r²SCAN+rVV10 run on InSn2S4 (#166) finished: plasma frequency along the a axis = 3.04 eV, intraband plasma frequency for b-axis polarisation = 3.04 eV, c-axis plasma energy ħω_p = 2.41 eV, maximum directional plasma frequency ωp,max = 3.04 eV
r²SCAN+rVV10 run on reidite (ZrSiO4) finished: shear modulus μ = 118 GPa, Young's modulus = 306 GPa [lab value: ZrSiO4 (zircon, I41/amd): shear modulus = 109 GPa (single crystal, 298 K, isotropic average, nonmetamict), Young's modulus = 165 GPa (ceramic, 298 K)]
G0W0@r²SCAN (with r²SCAN's spin-orbit coupling added) run on Bi6TeO12 (#148) finished: calculated minimum direct band gap (G0W0+SOC) = 3.81 eV, calculated minimum direct gap minus fundamental gap from G0W0 with spin-orbit coupling = 0.24 eV
GGA-PBEsol run on LaRuSi3 (#107) finished: total magnetic moment per atom = 0.00 μB/atom